Simulation summary

Crystal, Symmetry, System, Theory, Remark, Result
B2 lithium auride, -, shear strain of +1.5% between the [001] and [110] directions, AM05, doubtful, average electron speed at the Fermi level 8.756 10⁵ m/s
L10 NiCu, P4/mmm, +4.5% biaxial strain in the (100) plane, DFT-LDA, -, average electron speed at the Fermi level 2.886 10⁵ m/s; energy difference ΔE with respect to the unstrained lattice 46.25 meV atom⁻¹; direction-averaged in-plane stress σip (positive for tension) 14.63 GPa
hcp vanadium, "P6_3/mmc, #194", -, GGA-PBE, doubtful, average electron speed at the Fermi level 3.092 10⁵ m/s
B2 IrTi, -, -, GGA-PBE, doubtful, average electron speed at the Fermi level 2.818 10⁵ m/s
hexagonal zirconium nitride (ZrN), "P6_3/mmc, #194", "ε_[11-20] = +0.75%, uniaxial", GGA-PBEsol, doubtful, average electron speed at the Fermi level 4.761 10⁵ m/s
rock-salt AgF, Fm-3m, -, GGA-PBEsol, -, average electron speed at the Fermi level 2.228 10⁵ m/s
trigonal titanium diselenide (TiSe2), "P-3m1, #164", in the unit cell of SnSe2, TPSS, -, average electron speed at the Fermi level 2.006 10⁵ m/s
L12 TiPd3, -, in the unit cell of FePd3, GGA-PBE, -, average electron speed at the Fermi level 2.527 10⁵ m/s; intraband plasma frequency ωp (isotropic average) 2.603 eV; mean ρ0 × λ over crystal directions 31.72 10⁻¹⁶ Ω m²
tetragonal tantalum diarsenide (TaAs2), "I4/mmm, #139", in the unit cell of WAs2, LDA (VWN)+SOC, doubtful, average electron speed at the Fermi level 4.719 10⁵ m/s
tetragonal NaCa, "P4/mmm, #123", -, r2SCAN meta-GGA, doubtful, average electron speed at the Fermi level 6.020 10⁵ m/s
GaAl, C2/m, +1% biaxial strain in the (001) plane, DFT-LDA, -, average electron speed at the Fermi level 12.90 10⁵ m/s
trigonal NbAlN2, "P-3m1, #164", "(0001) biaxial strain, ε = -2.4%", r2SCAN meta-GGA, doubtful, average electron speed at the Fermi level 4.732 10⁵ m/s
rhombohedral CuGaAsCl, "R3m, #160", -, DFT-LDA, doubtful, average electron speed at the Fermi level 6.111 10⁵ m/s
cubic NaSn3, "Pm-3m, #221", "ε_[001] = -1.2%, uniaxial", DFT-LDA, doubtful, average electron speed at the Fermi level 7.440 10⁵ m/s
orthorhombic FeCoMnNi, "Pmmm, #47", -, GGA-PBEsol, doubtful, average electron speed at the Fermi level 2.533 10⁵ m/s
NiCuAl2, P-6m2, -, GGA-PBE, doubtful, average electron speed at the Fermi level 5.682 10⁵ m/s